N3 W1 Y1 (Pnma) by HSE06 => computed band-gap energy 3.09 eV
tricalcium tungstate (Pc), (001) slab by r2SCAN+U (remark: may be polar) => surface energy per unit area 1.22 J m-2
Cu1 Sc1 Te4 Tl2 Zn1 (R3m), temperature: 600, bands: hse06, carriers: holes, doping: 19 by r2SCAN's bands fitted to HSE06's (with spin-orbit coupling) => band gap used in the calculation (HSE06 with spin-orbit coupling) 0.53 eV
In2 Li1 S4 (Fd-3m), (110) slab by r2SCAN => surface energy per unit area 0.14 J m-2